Computed values

According to r2SCAN, a-InGaZnO4 (cooled at 3 K/ps) with interstitial H (Δμ = 0 relative to ½H2, E_F = CBM, sample 4 with 168 atoms) (remark: a learned potential made the glass; not checked against measurements) has a formation energy at the most stable site (charge +1) of -1.10 eV and a formation energy at the most stable site (charge -1, counting only the hydride at -1) of 1.10 eV.